First-principles data

Formula  Space group  Case  Functional  Result  expt.
NbW2S5Se  -  sheet, -3% uniaxial strain along a shortest lattice vector  PBEsol  density of states within about 0.2 eV of the Fermi energy 0.430 states/eV per atom  -
Heusler MnCo₂Si  -  -  r²SCAN  density of states within about 0.2 eV of the Fermi energy 0.270 states/eV per atom; average electron speed at the Fermi level 5.877 10⁵ m/s; spin polarisation near the Fermi level 99.34 %; maximum spin magnetic moment on a single atom 3.152 μB  ordered moment = 3.57 μB (Heusler, for Mn)
C2 Ge1 Pb1 Re6  P4/mmm  -  PBEsol  density of states within about 0.2 eV of the Fermi energy 0.988 states/eV per atom  -
YRe2SiC  Cmcm  -  PW91  density of states within about 0.2 eV of the Fermi energy 0.448 states/eV per atom  -
Al5 Co1 Ni2 Pt2  C2/m  uniaxially strained by -1.6% along [010]  WC  density of states within about 0.2 eV of the Fermi energy 0.435 states/eV per atom  -
InGaPSb  Pm  -  LDA  density of states within about 0.2 eV of the Fermi energy 0.079 states/eV per atom  -
Au1 Pd1 Ti2  Pmm2  uniaxial ε_[001] = +1.5%, ε⊥ = 0  PBEsol  density of states within about 0.2 eV of the Fermi energy 1.131 states/eV per atom; average electron speed at the Fermi level 2.627 10⁵ m/s; E(ε) − E(0) 2.936 meV/atom; tension-positive uniaxial stress 3.948 GPa  -
Ge1 Si3 Sn2  Imm2  -  LDA  density of states within about 0.2 eV of the Fermi energy 0.078 states/eV per atom  -
Nb3 Ru4 Ti1  P4/mmm  ε_biax = -3.6% in the (001) plane  PBEsol  density of states within about 0.2 eV of the Fermi energy 1.014 states/eV per atom  -
Mg1 Pb1  P4/mmm  -  PBE+D3(BJ)  density of states within about 0.2 eV of the Fermi energy 0.437 states/eV per atom; average electron speed at the Fermi level 12.31 10⁵ m/s  -
Ir1 O3 Sr1  Pm-3m  cell parameters taken from SrCoO₃  vdW-DF-C09  density of states within about 0.2 eV of the Fermi energy 0.597 states/eV per atom  -
B2 AlCo  -  -  LDA  density of states within about 0.2 eV of the Fermi energy 0.390 states/eV per atom  -